DFT results

## La3MgBi5 (space group P63/mcm)
r2SCAN+rVV10 results
magnetic moment: 0.00 μB/atom

## ScAsO4·H2O (space group C2/c)
r2SCAN+rVV10 results
magnetic moment: 0.00 μB/atom